First-principles data

r²SCAN, harmonic predicts that Ba2Rh12Sb7 in P-6 has a root-mean-square displacement of Sb along one axis at 298 K by r2SCAN of 0.0892 Å.